transition-state theory on optB88-vdW//r2SCAN+rVV10 run on clean Ru(0001) surface, reaction HfCp(NMe2)3 → Hf(C5H5)(NMe2)2* + NMe2* (HfCp(NMe2)3 = (cyclopentadienyl)tris(dimethylamido)hafnium) at a full inhibitor layer of iodoethane (bound by EtI → C2H4* + I* + ½ H2; 2.5 per nm²), 1.57 nm² cell, gas at 10 Pa (remark: not checked against measurements; from a constrained structure, not a true saddle; the final products' energy is unknown; the inhibitors move aside, over an unknown barrier; with estimated vibrations) finished: log10 of the net turnover frequency in s⁻¹ at 150 °C, neglecting competing reactions = -25.1, log10 of the net turnover frequency in s⁻¹ at 250 °C, neglecting competing reactions = -21.6, log10 of the net turnover frequency in s⁻¹ at 350 °C, neglecting competing reactions = -19.3
transition-state theory on ωB97M-V//r2SCAN+rVV10 run on amorphous Al2O3 with 7.2 OH/nm², reaction [C4H12NSi]* + Ru(tmm)(CO)3 → [C4H12NSi]Ru(tmm)(CO)2* + CO (Ru(tmm)(CO)3 = tricarbonyl(trimethylenemethane)ruthenium) at a full inhibitor layer of bis(dimethylamino)dimethylsilane (bound by SiMe2(NMe2)2 + H* → SiC4H12N* + C2H7N; 1.8 per nm²), less one molecule per cell,, 1.11 nm² cell, gas at 10 Pa (remark: not checked against measurements; an unconfirmed saddle; one patch of a glass that a learned potential made; the slab has a lower form; with estimated vibrations) finished: log10 of the net turnover frequency in s⁻¹ at 150 °C, neglecting competing reactions = -14.9, log10 of the net turnover frequency in s⁻¹ at 250 °C, neglecting competing reactions = -12.1, log10 of the net turnover frequency in s⁻¹ at 350 °C, neglecting competing reactions = -10.2
transition-state theory on rev-vdW-DF2//r2SCAN+rVV10 run on amorphous SiO2 with 4.1 OH per nm², reaction [C4H12NSi]* + Ru(PhEt)(Et-chd) → [C4H12NSi]Ru(PhEt)* + Et-chd (Ru(PhEt)(Et-chd) = (1-ethyl-1,4-cyclohexadiene)(ethylbenzene)ruthenium) at a full inhibitor layer of bis(dimethylamino)dimethylsilane (bound by SiMe2(NMe2)2 + H* → SiC4H12N* + C2H7N; 2.1 per nm²), 1.45 nm² cell, gas at 10 Pa (remark: not checked against measurements; a spectator ligand has slipped on or left its metal; from a constrained structure, not a true saddle; one patch of a glass that a learned potential made; the separated products may be too high; the slab has a lower form; the true top may be higher; with estimated vibrations) finished: log10 of the net turnover frequency in s⁻¹ at 150 °C, neglecting competing reactions = -37.7, log10 of the net turnover frequency in s⁻¹ at 250 °C, neglecting competing reactions = -30.9, log10 of the net turnover frequency in s⁻¹ at 350 °C, neglecting competing reactions = -26.3
transition-state theory on rev-vdW-DF2//r2SCAN+rVV10 run on clean W(110) surface, reaction Hf(NMe2)4 → C8H23HfN4* + H* (by C-H scission; Hf(NMe2)4 = tetrakis(dimethylamido)hafnium) at a full inhibitor layer of N,N-dimethylaniline (bound by PhNMe2 → C8H10N* + ½ H2; 2.0 per nm²), less one molecule per cell,, 1.48 nm² cell, gas at 10 Pa (remark: not checked against measurements; assumes that the H is carried off; with estimated vibrations) finished: log10 of the net turnover frequency in s⁻¹ at 150 °C, neglecting competing reactions = -1.3, log10 of the net turnover frequency in s⁻¹ at 250 °C, neglecting competing reactions = -2.4, log10 of the net turnover frequency in s⁻¹ at 350 °C, neglecting competing reactions = -3.0
transition-state theory on r2SCAN+rVV10 run on clean amorphous HfO2, reaction HfCl4 → HfCl3* + Cl*, 1.19 nm² cell, gas at 10 Pa (remark: this method missed its lab check on sticking probabilities; an unconfirmed saddle; one patch of a glass that a learned potential made; other bonds change too; the adsorbed molecule has a nearly broken bond; the product can fall back, so it assumes a further step that takes 1 s; with estimated vibrations) finished: log10 of the net turnover frequency in s⁻¹ at 150 °C, neglecting competing reactions = 3.2, log10 of the net turnover frequency in s⁻¹ at 250 °C, neglecting competing reactions = 2.6, log10 of the net turnover frequency in s⁻¹ at 350 °C, neglecting competing reactions = 2.2, log10 of the net turnover frequency in s⁻¹ at 450 °C, neglecting competing reactions = 1.9
transition-state theory on rev-vdW-DF2//r2SCAN+rVV10 run on TiN(100) (clean surface), reaction [C6H5N]H* + Ru(EtCp)(dmpd) → [C6H5N]Ru(EtCp)* + Hdmpd (Ru(EtCp)(dmpd) = (2,4-dimethylpentadienyl)(ethylcyclopentadienyl)ruthenium) at a full inhibitor layer of aniline (bound by aniline → C6H6N* + ½ H2; 4.5 per nm²), less one molecule per cell,, 1.78 nm² cell, gas at 10 Pa (remark: not checked against measurements; from a constrained structure, not a true saddle; its electronic state is in doubt; the final products' energy is unknown; with estimated vibrations) finished: log10 of the net turnover frequency in s⁻¹ at 150 °C, neglecting competing reactions = -51.9, log10 of the net turnover frequency in s⁻¹ at 250 °C, neglecting competing reactions = -42.3, log10 of the net turnover frequency in s⁻¹ at 350 °C, neglecting competing reactions = -35.7
transition-state theory on optB88-vdW//r2SCAN+rVV10 run on amorphous Si3N4 with 4.3 NH2 and 4.3 NH per nm², reaction [CHO2]* + Ru(EtCp)2 → EtCp* + [CHO2]Ru(EtCp) (Ru(EtCp)2 = bis(ethylcyclopentadienyl)ruthenium) at a full inhibitor layer of HCOOH (bound by HCOOH + NH2* → CHO2* + NH3; 4.3 per nm²), 1.16 nm² cell, gas at 10 Pa (remark: not checked against measurements; a higher saddle may lie on the way; from a constrained structure, not a true saddle; its edge-sharing tetrahedra may be unusually reactive; one patch of a glass that a learned potential made; the slab has a lower form; with estimated vibrations) finished: log10 of the net turnover frequency in s⁻¹ at 150 °C, neglecting competing reactions = -36.1, log10 of the net turnover frequency in s⁻¹ at 250 °C, neglecting competing reactions = -29.1, log10 of the net turnover frequency in s⁻¹ at 350 °C, neglecting competing reactions = -24.6